Q: What does r2SCAN give for the O_{C} defect in 4H-SiC (4H, C(h) site, q = 0, O off-center)?
A: The distance from O to Si (the nearest Si among the neighbors of O and of its starting site) is 1.72 Å, the distance from O to Si (the 2nd nearest Si among the neighbors of O and of its starting site) is 1.75 Å, the distance from O to Si (the 3rd nearest Si among the neighbors of O and of its starting site) is 1.99 Å and the distance from O to Si (the 4th nearest Si among the neighbors of O and of its starting site) is 2.64 Å.

Task: estimate the r2SCAN result for the O_{Ge} defect in zinc blende GeSi (ordered host, q = 0, O relaxes off-site to an interstitial-like position next to a vacancy).
Answer: distance from O to Si (the 2 nearest Si among the neighbors of O and of its starting site) 1.68 Å, stretching force constant between O and Si (the 2 nearest Si among the neighbors of O and of its starting site) 16.1 eV/Å², distance from O to Si (the 3rd to 4th nearest Si among the neighbors of O and of its starting site) 3.08 Å and stretching force constant between O and Si (the 3rd to 4th nearest Si among the neighbors of O and of its starting site) 0.3 eV/Å²